Computed values

* alpha-Al2O3 (space group R-3c), vacancy of Al, charge +1, spin 1, about C1 symmetry, nucleus: Al with 6 O at 1.84 to 2.01 Å, 1.87 Å from the atom with the most spin, mean of 2 alike: PBEsol on HSE06 geometries (remark: the state is in doubt) aluminum-27 nuclear quadrupole coupling eQV_zz/h -1.88 MHz, spin-up minus spin-down electron count in the atom's Voronoi cell -0.003 electrons
* wurtzite aluminum nitride, Si_Al, charge 0, spin 1/2, about Cs symmetry, nucleus: Al with 4 N at 1.88 to 1.90 Å, 3.15 Å from the atom with the most spin: PBEsol on HSE06 geometries (remark: this charge is never the stable one) aluminum-27 nuclear quadrupole coupling eQV_zz/h -2.31 MHz, spin-up minus spin-down electron count in the atom's Voronoi cell 0.020 electrons
* silicon-I, (Al_Si–Va_Si) defect complex, charge 0, spin 1/2, about C2h symmetry, nucleus: Al with 6 Si at 2.75 to 2.80 Å, part of the defect, 2.75 Å from the atom with the most spin: PBEsol on HSE06 geometries (remark: sensitive to the k-mesh) aluminum-27 nuclear quadrupole coupling eQV_zz/h 1.92 MHz, spin-up minus spin-down electron count in the atom's Voronoi cell 0.029 electrons
* quartz (silica) (space group P3221), (Al_Si–H_i) defect complex, charge -1, spin 1/2, about C1 symmetry, nucleus: Al with 4 O at 1.72 to 1.73 Å, part of the defect, 2.44 Å from the atom with the most spin: HSE (remark: this charge is never the stable one) aluminum-27 nuclear quadrupole coupling eQV_zz/h 2.33 MHz, asymmetry parameter η 0.83, spin-up minus spin-down electron count in the atom's Voronoi cell 0.000 electrons, s-orbital spin population in the atom's PAW sphere -0.001 electrons, site-projected net spin of p character (PAW sphere) -0.001 electrons
* rutile titanium dioxide, Al_Ti, charge 0, spin 1/2, about C1 symmetry, nucleus: Al with 6 O at 1.87 to 1.95 Å, part of the defect, 1.95 Å from the atom with the most spin: DD-PBE0 on HSE06 geometries aluminum-27 nuclear quadrupole coupling eQV_zz/h -2.65 MHz, spin-up minus spin-down electron count in the atom's Voronoi cell -0.006 electrons
* rutile SnO2 (space group P42/mnm), Al on Sn's site, charge +1, spin 1, about C1 symmetry, nucleus: Al with 6 O at 1.84 to 2.10 Å, part of the defect, 2.09 Å from the atom with the most spin: PBEsol on HSE06 geometries (remark: not a gapped ground state in this method) aluminum-27 nuclear quadrupole coupling eQV_zz/h 3.17 MHz, spin-up minus spin-down electron count in the atom's Voronoi cell -0.010 electrons
* monoclinic HfO2 (space group P21/c), Al on Hf's site next to a vacancy of O, charge 0, spin 1/2, on the O site with 3 Hf at a mean 2.08 Å, about C1 symmetry, nucleus: Al with 5 O at 1.84 to 2.05 Å, part of the defect, 4.31 Å from the atom with the most spin: HSE aluminum-27 nuclear quadrupole coupling eQV_zz/h 8.86 MHz, asymmetry parameter η 0.16, spin-up minus spin-down electron count in the atom's Voronoi cell 0.066 electrons, s-orbital spin population in the atom's PAW sphere 0.004 electrons, site-projected net spin of p character (PAW sphere) 0.005 electrons, d-projected spin magnetization within the atom's PAW sphere 0.002 electrons
* wurtzite GaN (space group P63mc), Al on Ga's site next to interstitial N, charge 0, spin 1/2, about C1 symmetry, nucleus: Al with 5 N at 1.85 to 2.15 Å, part of the defect, 1.85 Å from the atom with the most spin: HSE aluminum-27 nuclear quadrupole coupling eQV_zz/h 9.55 MHz, asymmetry parameter η 0.42, spin-up minus spin-down electron count in the atom's Voronoi cell 0.007 electrons, s-orbital spin population in the atom's PAW sphere -0.001 electrons, site-projected net spin of p character (PAW sphere) -0.001 electrons, d-projected spin magnetization within the atom's PAW sphere 0.004 electrons